Simulation summary

## AlB2-type NbB2, Nb-site Rh, 1 out of 8
mBEEF results
DOS near E_F (about ±0.4 eV): 0.316 states/eV per atom